{"formula": "Au2GaScO6", "sg": "P2/m", "xc": "MS2", "computed bandgap [eV]": 1.36}
{"formula": "Zr2NbSiC4", "sg": "P3m1", "xc": "PBEsol", "bulk modulus B0 [GPa]": 168}
{"formula": "Bi2Li4RbCs", "sg": "Pmm2", "xc": "AM05", "atomic volume [Å^3/atom]": 32.4}
{"formula": "SnTiF6", "sg": "Fm-3m", "xc": "r2SCAN", "E_f [eV per atom]": -3.18}
{"formula": "Sc3Pt2Zn", "sg": "P4/mmm", "xc": "HISS", "bulk modulus B0 [GPa]": 117}
{"formula": "ZnIrHfMg", "sg": "F-43m", "xc": "PBEsol", "E_f [eV per atom]": -0.46}
{"formula": "NbAlSrBaO6", "sg": "F-43m", "xc": "PBEsol", "computed bandgap [eV]": 3.05}
{"formula": "W2N", "sg": "Pmmn", "xc": "PBEsol", "E_f [eV per atom]": -0.28, "measured": "W2N (Fm-3m): formation enthalpy = -71 kJ/mol (298 K)"}
{"formula": "Cs3Au3P2", "sg": "R-3m", "case": "+2.25% uniaxial strain along [11-20], other dimensions held", "xc": "SCAN+rVV10", "computed direct band gap [eV]": 1.411}
{"formula": "OsCs2O2Cl4", "sg": "C2/m", "xc": "HSE06", "remark": "doubtful", "effective mass of electrons [m0]": 5.50}
{"formula": "BeTe", "sg": "F-43m", "case": "-2.25% uniaxial strain along [110]", "xc": "PBEsol", "E_strained − E_unstrained [meV/atom]": 4.033, "σ (uniaxial, tension positive) [GPa]": -2.501}
{"formula": "Rh3PtAl4", "sg": "Pmmm", "xc": "PBEsol", "atomic volume [Å^3/atom]": 13.4}
{"formula": "Pd3Cu", "sg": "P63/mmc", "xc": "PBEsol", "elastic modulus C33 [GPa]": 301.5, "elastic modulus C44 [GPa]": 36.67, "ν_VRH": 0.378, "speed of sound (longitudinal, polycrystalline) [km s⁻¹]": 4.793, "shear sound speed (polycrystalline) [km s⁻¹]": 2.126, "Debye characteristic temperature from elastic data [K]": 297.5}
{"formula": "AlGaAsSb", "sg": "Pmm2", "case": "external pressure of 3 GPa", "xc": "r2SCAN", "longest As–neighbour distance in the first coordination sphere [Å]": 2.471, "relative volume change [%]": -4.269}
{"formula": "MgPd5", "sg": "Cmmm", "case": "at 1.5 GPa", "xc": "PET-OMat-S (machine-learned potential)", "softest optical mode frequency at q = 0 (negative if unstable) [cm-1]": 115.4}
{"formula": "As2SSe2", "sg": "C2/m", "xc": "r²SCAN+D3(BJ)", "length of lattice vector a [Å]": 13.71, "lattice constant b [Å]": 3.670, "lattice constant c [Å]": 9.440, "density ρ [g/cm^3]": 4.779, "⟨dNN⟩ [Å]": 2.393, "angle β between the conventional lattice vectors a and c [deg]": 96.02}
{"formula": "FrInTe2", "sg": "P63/mmc", "xc": "PET-MAD-S 1.6 (machine-learned potential)", "remark": "without LO-TO splitting", "highest-frequency Γ mode without LO–TO splitting [cm-1]": 152}
{"formula": "Pb5SeTe4", "sg": "C2/m", "xc": "HSE06", "E_f [eV per atom]": -0.49}
{"formula": "cinnabar-type mercury(II) selenide", "xc": "RS-DDH", "computed bandgap [eV]": 1.39, "measured": "HgSe (F-43m): band gap = 0.0 eV (zero-gap material)"}
{"formula": "Cu2MgIn2Se5", "sg": "Cm", "xc": "SCAN0", "computed bandgap [eV]": 1.67}
{"formula": "β-chromium heminitride", "sg": "P-31m", "xc": "HSE06", "mean density of states in a window of roughly ±0.2 eV centred on EF [states/eV per atom]": 0.540}
{"formula": "Ni6SnAs", "sg": "P4/mmm", "xc": "SCAN", "computed bandgap [eV]": 0.00}
{"formula": "Zn6Cu2Ag2LuLa", "sg": "Imm2", "case": "under biaxial strain of +0.8% in the (010) plane", "xc": "r2SCAN", "remark": "without LO-TO splitting", "highest-frequency Γ mode without LO–TO splitting [cm-1]": 231}
{"formula": "Zr4VWN6", "sg": "C2/m", "xc": "HISS", "remark": "not the ground state", "mean density of states in a window of roughly ±0.4 eV centred on EF [states/eV per atom]": 0.075, "DOS spin polarization near EF [%]": -10.88, "largest on-site spin moment [μ_B]": 2.258}